Calculated properties

wurtzite AlN with 16.7% Be and 16.7% Si on the cation sublattice, single-domain, fully relaxed Al32Be8Si8N48 supercell, one special quasi-random structure; r2SCAN (remark: not checked against measurements); C11: 398 GPa; C12: 123 GPa; C13: 101 GPa; C33: 388 GPa; C44: 126 GPa
polar Pca2₁ Hf0.5Zr0.5O2 containing La on 6.25% of cation sites together with compensating O-site vacancies on 1.56% of O sites, (111) thin film under -2% epitaxial strain, equal biaxial, one Hf15Zr15La2O63 SQS supercell, single-domain, Cartesian 1 along the longest lattice vector of the polar cell, 3 along +P with fluorite as the zero of polarization; PBEsol (remark: not checked against measurements); C11: 378 GPa; C22: 365 GPa; C33: 368 GPa; C23: 129 GPa; C13: 131 GPa; C12: 158 GPa
w-Al0.83Sc0.17N with 12.5% O on the anion sublattice and 4.17% compensating vacancies on the cation sublattice, single-domain, fully relaxed Al38Sc8N42O6 supercell, one special quasi-random structure; PBEsol (remark: not checked against measurements); C11: 299 GPa; C12: 130 GPa; C13: 119 GPa; C33: 224 GPa; C44: 94 GPa
w-Al0.67Sc0.33N with 18.8% Si and 6.25% compensating vacancies on the cation sublattice, single-domain, fully relaxed Al20Sc16Si9N48 supercell, one special quasi-random structure; HSE06 (remark: not checked against measurements); C11: 294 GPa; C12: 143 GPa; C13: 119 GPa; C33: 190 GPa; C44: 104 GPa
polar orthorhombic (Pca21) ZrO2 with Y on 12.5% of the cation sites and compensating vacancies on 3.12% of the O sites, stress-free, one quasi-random Zr28Y4O62 cell, single domain, axis 1 the long one and 3 along the polarization as counted from fluorite; r2SCAN (remark: not checked against measurements; a more distorted form of the stress-free polar phase is lower); C11: 327 GPa; C22: 361 GPa; C33: 374 GPa; C23: 130 GPa; C13: 109 GPa; C12: 135 GPa
wurtzite ZnO with 4.17% Na and 4.17% B on the cation sublattice, single-domain, fully relaxed Zn44Na2B2O48 supercell, one special quasi-random structure; r²SCAN+rVV10 (remark: not checked against measurements); C11: 204 GPa; C12: 127 GPa; C13: 114 GPa; C33: 221 GPa; C44: 37 GPa
La–Ce co-doped polar o-phase ZrO2 (Pca2_1) with La on 6.25% and Ce on 3.12% of cation sites, compensated by vacancies on 1.56% of O sites, fully relaxed (zero stress), one Zr29La2CeO63 SQS realization, single ferroelectric domain, Voigt axes 1 ∥ long lattice vector and 3 ∥ P counted from fluorite; LDA (remark: not checked against measurements); C11: 358 GPa; C22: 364 GPa; C33: 366 GPa; C23: 133 GPa; C13: 132 GPa; C12: 152 GPa
polar orthorhombic (Pca21) Hf0.5Zr0.5O2 with Ba on 6.25% of the cation sites and compensating vacancies on 3.12% of the O sites, stress-free, one quasi-random Hf15Zr15Ba2O62 cell, single domain, axis 1 the long one and 3 along the polarization as counted from fluorite; PBEsol (remark: not checked against measurements); C11: 335 GPa; C22: 313 GPa; C33: 325 GPa; C23: 104 GPa; C13: 102 GPa; C12: 124 GPa
wurtzite AlN with 12.5% Be and 12.5% Ge on the cation sublattice, single-domain, fully relaxed Al36Be6Ge6N48 supercell, one special quasi-random structure; LDA (remark: not checked against measurements); C11: 390 GPa; C12: 136 GPa; C13: 107 GPa; C33: 370 GPa; C44: 113 GPa
wurtzite AlN doped with Sc (16.7% of all cation sites), with the dopants filling adjacent c-planes in sequence, σ = 0, Al40Sc8N48 supercell, monodomain; r²SCAN+rVV10; C11: 354 GPa; C12: 133 GPa; C13: 121 GPa; C33: 317 GPa; C44: 93 GPa
polar Pca2₁ ZrO2 containing Sc on 6.25% of cation sites together with compensating O-site vacancies on 1.56% of O sites, fully relaxed (zero stress), one Zr30Sc2O63 SQS realization, single ferroelectric domain, Voigt axes 1 ∥ long lattice vector and 3 ∥ P counted from fluorite; LDA (remark: not checked against measurements); C11: 386 GPa; C22: 386 GPa; C33: 379 GPa; C23: 134 GPa; C13: 129 GPa; C12: 163 GPa
wurtzite Al0.75Sc0.25N with La on 16.7% of the cation sites, (0001) film at -3% biaxial strain, one quasi-random Al28Sc12La8N48 cell, single domain; r²SCAN+rVV10 (remark: not checked against measurements); C11: 224 GPa; C12: 142 GPa; C13: 114 GPa; C33: 265 GPa; C44: 48 GPa